Formula  Symmetry  Theory  Remark  E_form [eV/atom]  experiment
TiHfZr₂  #65  BLYP  doubtful: it includes the strain energy of another functional's geometry  0.13  -
PtAlSi  #216  RPA@r2SCAN  -  -0.71  -
Ca2AgAuP2  C2/m  DFT (PBEsol)  -  -0.85  -
Li2CdSiSe2Te2  C2  HSE06 hybrid DFT  -  -0.78  -
RbCdYBrCl₅  #1  DFT-LDA  doubtful: it includes the strain energy of another functional's geometry  -1.96  -
Ga4AlP5  I-4  r2SCAN meta-GGA  -  -0.57  -
NaLiAg₂Sr₂S₄  #8  r2SCAN meta-GGA  -  -1.45  -
MgZn₄O₅  #160  DFT-LDA  doubtful: it includes the strain energy of another functional's geometry  -1.96  -
CaLaAgSeTe₂  #63  PET-OMat-S (machine-learned potential)  -  -1.31  -
chalcopyrite CuGaSe2  I-42d  PET-MAD-S 1.6 (machine-learned potential)  -  -0.58  formation enthalpy -316.6 kJ/mol
Hg₂Zn₃S₃Se₂  #160  PET-MAD-S 1.6 (machine-learned potential)  -  -0.62  -
Cs₂KNaOAt₂  #71  HSE06 hybrid DFT  -  -1.43  -
cubic double perovskite Ba₂MgWO₆  -  DFT-LDA  doubtful: it includes the strain energy of another functional's geometry  -3.12  -
Mn₃Co₄Pb  #139  DFT-LDA  doubtful: it includes the strain energy of another functional's geometry  0.28  -
CsNaLi₂Te₂  #99  PET-OMat-S (machine-learned potential)  -  -1.03  -
PdAg₂Br₆  #162  WC  -  -0.45  -
Au₂Ag₂In  #12  r2SCAN meta-GGA  -  -0.13  -
Zr₃Ti₅N₄  #44  PET-OMat-S (machine-learned potential)  -  -1.30  -
Pt₃Te₂  #155  MS-B86bl  -  -0.29  -
Nb5Mo3  P4/mmm  r2SCAN+SOC  -  -0.11  -
In₄BAs₃Sb₂  #160  r2SCAN meta-GGA  -  0.02  -
GaAl₂BSb₄  #160  DFT (PBEsol)  -  0.13  -
CdMg₂O₃  #164  DFT (PBEsol)  -  -2.16  -
Sn₂In₂Te₅  #164  DFT-LDA  -  -0.26  -
Cd₂Hg₃Se₅  #160  MS-B86bl  -  -0.33  -
SrBaPCl  #156  RPA@r2SCAN  -  -1.83  -
Ca₂LaSc  #99  PET-OMat-S (machine-learned potential)  -  0.09  -
Sr₂SiO₄  #139  DFT (PBEsol)  -  -2.94  Sr2SiO4 (phase not stated): formation enthalpy -2304.5 kJ/mol (298 K)
Ca₂AuAl₇  #115  OFR2  -  -0.34  -
In₄SiO₈  #12  DFT (PBEsol)  -  -1.73  -
Sc₃ZnAl₂  #123  optPBE-vdW  -  -0.45  -
BaMgPH  #156  mBEEF  -  -0.93  -